{"compound": "NiOsAl2", "space_group": "P4/mmm", "method": "rSCAN", "remark": "doubtful: the cell and its end members may not have kept one structure", "E_mix (ref. OsAl and NiAl, both Pm-3m) [meV/atom]": -63.95}